Calculated properties

Within r2SCAN, LiMgH2(BH4) (space group P-42m) is found to have a crystallographic density Dx of 0.95 g/cm³, a decomposition energy (negative if stable) of 131 meV per atom and a cohesion energy of 2.82 eV per atom. Hf2FeP2 (space group P6_3/mmc) (non-spin-polarized) was studied in r2SCAN, where its crystallographic density Dx equals 10.26 g/cm³, its cohesion energy equals 5.83 eV per atom and its total density of states (TDOS) at EF equals 0.361 per eV per atom. Mn2VF6 (space group P312) was studied in r2SCAN+U, where its crystallographic density Dx equals 4.01 g/cm³ and its decomposition energy (negative if stable) equals 26 meV per atom. BaSrSbO3N (space group Imm2) was studied in r2SCAN, where its crystallographic density Dx equals 6.28 g/cm³ and its cohesion energy equals 4.76 eV per atom. rock salt LaN was studied in PBE, where its crystallographic density Dx equals 6.78 g/cm³, its cohesion energy equals 6.03 eV per atom and its total density of states (TDOS) at EF equals 0.04 per eV per atom. Measurements on it find a density of 6.9 g/cm³ (X-ray density) and a cohesive energy of 6.26 eV per atom. W3B16 (space group P3m1) was studied in PBE, where its crystallographic density Dx equals 7.87 g/cm³, its decomposition energy (negative if stable) equals 308 meV per atom, its cohesion energy equals 6.47 eV per atom and its total density of states (TDOS) at EF equals 0.23 per eV per atom. GeP2 (space group Cmc2_1) was studied in r2SCAN, where its crystallographic density Dx equals 3.15 g/cm³ and its cohesion energy equals 3.56 eV per atom. Within r2SCAN, NaScSiO4 (space group R-3) is found to have a crystallographic density Dx of 2.73 g/cm³ and a cohesion energy of 6.05 eV per atom. KAg2SiTe4 (space group I-42m) was studied in r2SCAN, where its crystallographic density Dx equals 5.24 g/cm³, its decomposition energy (negative if stable) equals 24 meV per atom, its cohesion energy equals 2.89 eV per atom and its total density of states (TDOS) at EF equals 0.45 per eV per atom. Within r2SCAN, Li5ON (space group R-3m) is found to have a crystallographic density Dx of 1.85 g/cm³, a decomposition energy (negative if stable) of 25 meV per atom and a cohesion energy of 3.30 eV per atom. Within r2SCAN, Mg2Sc3SbO9 (space group P3) is found to have a crystallographic density Dx of 4.42 g/cm³ and a cohesion energy of 6.00 eV per atom. Within PBE, LaScTa2N5 (space group Cmcm) is found to have a crystallographic density Dx of 9.15 g/cm³, a decomposition energy (negative if stable) of 13 meV per atom, a cohesion energy of 7.06 eV per atom and a total density of states (TDOS) at EF of 0.23 per eV per atom.